Calculated properties

1. CrW2CN2 in Amm2, +1% uniaxial strain along [100]: DFT-r2SCAN average DOS within approximately ±0.2 eV of the Fermi level 0.484 states/eV per atom, E_strain 2.614 meV/atom, uniaxial stress σ (positive in tension) 8.786 GPa
2. TaGeC2 in P6_3mc: DFT-PBE (remark: doubtful) average DOS within approximately ±0.2 eV of the Fermi level 0.344 states/eV per atom
3. Zr2CoAuIn in Cmmm: AM05 (remark: doubtful: the k-mesh, or the interpolation on it, may be too coarse) average DOS within approximately ±0.2 eV of the Fermi level 0.564 states/eV per atom
4. CdCu5 in P6/mmm: DFT-PBE average DOS within approximately ±0.2 eV of the Fermi level 0.350 states/eV per atom
5. IrCo7 in P-6m2, +3% biaxial strain in the (0001) plane: DFT-PBEsol average DOS within approximately ±0.2 eV of the Fermi level 1.037 states/eV per atom, spin polarization near the Fermi level -41.77 %, largest local magnetic moment (spin contribution) 1.769 μ_B, E_strain 29.82 meV/atom, ⟨σ∥⟩ (tension positive) 14.06 GPa
6. InSb2P3 in Imm2, on the lattice of InAl2P3: DFT-r2SCAN average DOS within approximately ±0.2 eV of the Fermi level 0.303 states/eV per atom
7. NbWS3Se in P3m1, +1% biaxial strain in the (0001) plane: DFT (LDA) average DOS within approximately ±0.2 eV of the Fermi level 0.466 states/eV per atom
8. TaTiNb2Cu4 in P4mm, at 8 GPa: vdW-DF2 average DOS within approximately ±0.2 eV of the Fermi level 0.927 states/eV per atom